Simulation summary

CoLi₂O₃ (Fddd, No. 70)
functional: r2SCAN+U
V/N: 8 A^3/atom

BiYAg₂S₄ (P3m1, No. 156)
functional: PBE
theoretical density: 5.48 g/cm³
energy relative to competing phases: 1 meV/atom
cohesion energy: 3.81 eV/atom

PdSeBr (P4₂/mmc, No. 131)
functional: r2SCAN+rVV10
highest plasma frequency ωp in any direction: 7.38 eV
plasma frequency anisotropy ωp,max/ωp,mid: 5.9

Ba3SrTa2O9 (P63/m)
functional: HSE06
calculated band gap: 5.7 eV